Q: What does r²SCAN give for tetragonal La8Ir5Pt (space group I-4)?
A: The occupation n_5d per La atom is 2.1, the band center ε_5d − E_F of occupied La states is -2.48 eV, the occupation n_4f per La atom is 0.2, the band center ε_4f − E_F of occupied La states is -2.06 eV, the occupation n_5d per Ir atom is 8.1 and the band center ε_5d − E_F of occupied Ir states is -2.27 eV.

Task: estimate the r²SCAN result for monoclinic Ba2AgAu6Sn (space group C2/m).
Answer: average Bader charge of Ba 1.42 e, average Bader charge of Ag 0.01 e, average Bader charge of Au -0.55 e and average Bader charge of Sn 0.43 e

Q: What does r²SCAN give for tetragonal Mn2CoPd (space group P4/mmm)?
A: The absolute value of the nuclear quadrupole coupling constant of cobalt is 22.5 MHz, the highest-frequency Co NQR line is 4.83 MHz, the palladium electric field gradient (V_zz) is -3.95 ×10²¹ V/m², the η_Q(Pd) is 0.00, the absolute value of the nuclear quadrupole coupling constant of palladium is 63.0 MHz and the highest-frequency Pd NQR line is 18.9 MHz.

Task: estimate the r²SCAN result for orthorhombic ZrTiW (space group Imma).
Answer: ħω_p 3.40 eV, √⟨v_F²⟩ 2.58 ×10⁵ m/s, resistivity–mean free path product (ρλ) 11.8 ×10⁻¹⁶ Ω m², minimum plasma frequency 2.99 eV, maximum Drude plasma frequency 3.94 eV and ρλ product along the best axis 9.18 ×10⁻¹⁶ Ω m²